DFT results

At the HSE06 on r2SCAN+rVV10 geometries level, a head-to-tail 90° (101) domain wall in tetragonal PbTiO<sub>3</sub> containing a substitutional N_O defect (net defect charge -1, site x = 0.5, y = 0.5, z = 0 in the nonpolar parent's cell, 89 Å² of domain boundary per defect) (remark: not checked against measurements; the periodic cell distorts the wall's potential step; uncorrected for its images' field, which can attract the wall) shows a defect–domain-wall binding energy (positive = attractive) of 0.039 eV and an absolute difference in defect energy between the two domains of 0.027 eV.